First-principles data

With r2SCAN meta-GGA, we obtain for Mo5Nb2V5 (C2/m) (remark: metallic, and in good metals electrons carry most of the heat) a B/G of 3.39, a longitudinal sound velocity vL of 5.90 km s⁻¹, a shear sound velocity of 2.71 km s⁻¹, an average elastic wave velocity vm of 3.06 km s⁻¹, a Debye temperature of 369 K and a minimum lattice thermal conductivity of 1.0 W/(m K).
Calculations on CoAl2O4 (cobalt aluminate) (P3m1) with r²SCAN+U yield a B/G of 2.08, a longitudinal sound velocity vL of 8.85 km s⁻¹, a shear sound velocity of 4.79 km s⁻¹, an average elastic wave velocity vm of 5.35 km s⁻¹, a Debye temperature of 752 K and a minimum lattice thermal conductivity of 2.3 W/(m K).
With r²SCAN+rVV10, we obtain for NdAuSb2 (P4/nmm) (remark: metallic, and in good metals electrons carry most of the heat) a B/G of 2.41, a longitudinal sound velocity vL of 3.55 km s⁻¹, a shear sound velocity of 1.84 km s⁻¹, an average elastic wave velocity vm of 2.05 km s⁻¹, a Debye temperature of 209 K and a minimum lattice thermal conductivity of 0.47 W/(m K).
With r²SCAN+U, we obtain for CuO16P4V3 (Pm) a B/G of 1.22, a longitudinal sound velocity vL of 5.77 km s⁻¹, a shear sound velocity of 3.61 km s⁻¹, an average elastic wave velocity vm of 3.97 km s⁻¹, a Debye temperature of 525 K and a minimum lattice thermal conductivity of 1.4 W/(m K).
With r2SCAN meta-GGA, we obtain for Y4CuAg3 (P4/mmm) (remark: metallic, and in good metals electrons carry most of the heat) a B/G of 2.29, a longitudinal sound velocity vL of 4.15 km s⁻¹, a shear sound velocity of 2.18 km s⁻¹, an average elastic wave velocity vm of 2.44 km s⁻¹, a Debye temperature of 255 K and a minimum lattice thermal conductivity of 0.58 W/(m K).
With r²SCAN+U, we obtain for spinel nickel germanate a B/G of 2.27, a longitudinal sound velocity vL of 7.39 km s⁻¹, a shear sound velocity of 3.89 km s⁻¹, an average elastic wave velocity vm of 4.35 km s⁻¹, a Debye temperature of 602 K and a minimum lattice thermal conductivity of 1.8 W/(m K). Experimentally, it has a longitudinal speed of sound of 7.14 km/s (spinel, polycrystal) and a transverse speed of sound of 3.93 km/s (spinel, polycrystal).
With r2SCAN meta-GGA, we obtain for NbPt2V (P4/mmm) (remark: metallic, and in good metals electrons carry most of the heat) a B/G of 1.88, a longitudinal sound velocity vL of 5.46 km s⁻¹, a shear sound velocity of 3.05 km s⁻¹, an average elastic wave velocity vm of 3.39 km s⁻¹, a Debye temperature of 409 K and a minimum lattice thermal conductivity of 1.1 W/(m K).
With r2SCAN meta-GGA, we obtain for B4GdRe (Pbam) (remark: metallic, and in good metals electrons carry most of the heat) a B/G of 1.15, a longitudinal sound velocity vL of 7.03 km s⁻¹, a shear sound velocity of 4.46 km s⁻¹, an average elastic wave velocity vm of 4.90 km s⁻¹, a Debye temperature of 667 K and a minimum lattice thermal conductivity of 1.9 W/(m K).
Calculations on Cl18K2Nb6Sr (R-3) with r2SCAN meta-GGA yield a B/G of 1.80, a longitudinal sound velocity vL of 3.48 km s⁻¹, a shear sound velocity of 1.97 km s⁻¹, an average elastic wave velocity vm of 2.19 km s⁻¹, a Debye temperature of 224 K and a minimum lattice thermal conductivity of 0.49 W/(m K).
With r²SCAN+U, we obtain for K2Fe(SO4)2·6H2O (P21/c) a B/G of 2.44, a longitudinal sound velocity vL of 4.36 km s⁻¹, a shear sound velocity of 2.24 km s⁻¹, an average elastic wave velocity vm of 2.51 km s⁻¹, a Debye temperature of 341 K and a minimum lattice thermal conductivity of 1.0 W/(m K).
With r2SCAN meta-GGA, we obtain for Al2Ni4Y3 (C2/m) (remark: metallic, and in good metals electrons carry most of the heat) a B/G of 2.71, a longitudinal sound velocity vL of 5.12 km s⁻¹, a shear sound velocity of 2.54 km s⁻¹, an average elastic wave velocity vm of 2.85 km s⁻¹, a Debye temperature of 325 K and a minimum lattice thermal conductivity of 0.83 W/(m K).
Calculations on Cu3LaS3 (R-3) with r2SCAN meta-GGA yield a B/G of 2.40, a longitudinal sound velocity vL of 4.78 km s⁻¹, a shear sound velocity of 2.48 km s⁻¹, an average elastic wave velocity vm of 2.77 km s⁻¹, a Debye temperature of 310 K and a minimum lattice thermal conductivity of 0.77 W/(m K).
Calculations on Ni2In-type ytterbium dihydride with r2SCAN meta-GGA yield a B/G of 1.58, a longitudinal sound velocity vL of 3.60 km s⁻¹, a shear sound velocity of 2.11 km s⁻¹, an average elastic wave velocity vm of 2.33 km s⁻¹, a Debye temperature of 318 K and a minimum lattice thermal conductivity of 0.91 W/(m K).
With r²SCAN+U, we obtain for KMnNaO2 (Cccm) a B/G of 2.01, a longitudinal sound velocity vL of 5.47 km s⁻¹, a shear sound velocity of 2.99 km s⁻¹, an average elastic wave velocity vm of 3.34 km s⁻¹, a Debye temperature of 399 K and a minimum lattice thermal conductivity of 1.0 W/(m K).
With r²SCAN+rVV10, we obtain for Ba2Cu2Se5U (C2/m) a B/G of 1.86, a longitudinal sound velocity vL of 3.62 km s⁻¹, a shear sound velocity of 2.03 km s⁻¹, an average elastic wave velocity vm of 2.26 km s⁻¹, a Debye temperature of 227 K and a minimum lattice thermal conductivity of 0.49 W/(m K).
Calculations on C6H13NO4 (P2/c) with r²SCAN+rVV10 yield a B/G of 1.90, a longitudinal sound velocity vL of 4.49 km s⁻¹, a shear sound velocity of 2.50 km s⁻¹, an average elastic wave velocity vm of 2.78 km s⁻¹, a Debye temperature of 398 K and a minimum lattice thermal conductivity of 1.2 W/(m K).
Calculations on CaCu3Ir4O12 (Im-3) with r2SCAN meta-GGA (remark: metallic, and in good metals electrons carry most of the heat) yield a B/G of 3.13, a longitudinal sound velocity vL of 6.02 km s⁻¹, a shear sound velocity of 2.85 km s⁻¹, an average elastic wave velocity vm of 3.21 km s⁻¹, a Debye temperature of 438 K and a minimum lattice thermal conductivity of 1.4 W/(m K).
Calculations on AlCu2Y5 (I4/mcm) with r2SCAN meta-GGA (remark: metallic, and in good metals electrons carry most of the heat) yield a B/G of 3.96, a longitudinal sound velocity vL of 3.90 km s⁻¹, a shear sound velocity of 1.70 km s⁻¹, an average elastic wave velocity vm of 1.92 km s⁻¹, a Debye temperature of 195 K and a minimum lattice thermal conductivity of 0.48 W/(m K).
With r²SCAN+rVV10, we obtain for GeH3Cl (chlorogermane) (Cmc21) a B/G of 2.11, a longitudinal sound velocity vL of 2.46 km s⁻¹, a shear sound velocity of 1.33 km s⁻¹, an average elastic wave velocity vm of 1.48 km s⁻¹, a Debye temperature of 176 K and a minimum lattice thermal conductivity of 0.46 W/(m K).
Calculations on UO3 (Pm-3m) with r2SCAN meta-GGA yield a B/G of 2.46, a longitudinal sound velocity vL of 6.11 km s⁻¹, a shear sound velocity of 3.14 km s⁻¹, an average elastic wave velocity vm of 3.51 km s⁻¹, a Debye temperature of 401 K and a minimum lattice thermal conductivity of 1.0 W/(m K).
With r²SCAN+U, we obtain for Ti3NbV2(PO4)6 (R3) a B/G of 2.33, a longitudinal sound velocity vL of 8.00 km s⁻¹, a shear sound velocity of 4.18 km s⁻¹, an average elastic wave velocity vm of 4.67 km s⁻¹, a Debye temperature of 598 K and a minimum lattice thermal conductivity of 1.7 W/(m K).
With r²SCAN+U, we obtain for CaFe3Ti4O12 (Im-3) a B/G of 1.93, a longitudinal sound velocity vL of 8.85 km s⁻¹, a shear sound velocity of 4.90 km s⁻¹, an average elastic wave velocity vm of 5.46 km s⁻¹, a Debye temperature of 743 K and a minimum lattice thermal conductivity of 2.2 W/(m K).
Calculations on B4CrLu (Pbam) with r2SCAN meta-GGA (remark: metallic, and in good metals electrons carry most of the heat) yield a B/G of 0.97, a longitudinal sound velocity vL of 7.95 km s⁻¹, a shear sound velocity of 5.24 km s⁻¹, an average elastic wave velocity vm of 5.73 km s⁻¹, a Debye temperature of 809 K and a minimum lattice thermal conductivity of 2.3 W/(m K).
With r2SCAN meta-GGA, we obtain for Ca2GaNiRh (Imm2) (remark: metallic, and in good metals electrons carry most of the heat) a B/G of 2.22, a longitudinal sound velocity vL of 4.72 km s⁻¹, a shear sound velocity of 2.50 km s⁻¹, an average elastic wave velocity vm of 2.80 km s⁻¹, a Debye temperature of 308 K and a minimum lattice thermal conductivity of 0.74 W/(m K).